{"formula": "NbP (niobium phosphide)", "sg": "P-6m2", "xc": "PBEsol", "crystallographic density Dx [g/cm^3]": 6.601, "mean nearest-neighbor separation [angstrom]": 2.524, "unit-cell parameter a [angstrom]": 3.292, "lattice parameter c [angstrom]": 3.320, "⟨d⟩ from the P site to its 6 NNs [angstrom]": 2.524, "experiment": "NbP (tetragonal, I41md): density 6.5 g/cm³ (298 K)"}
{"formula": "Al6 N5 P1", "sg": "Cm", "xc": "r²SCAN", "calculated smallest valence-to-conduction band gap at the same k-point [eV]": 1.214}
{"formula": "InGaS3 (indium gallium sulfide)", "sg": "R3c", "case": "(0001) biaxial strain, ε = +1.5%", "xc": "SevenNet-l3i5+D3(BJ) (machine-learned potential)", "remark": "without LO-TO splitting", "highest optical phonon frequency at Γ [cm^-1]": 332}
{"formula": "CuAu-I GaAlAs2", "case": "(001) biaxial strain, ε = -2%", "xc": "LDA", "remark": "without LO-TO splitting", "highest optical phonon frequency at Γ [cm^-1]": 388}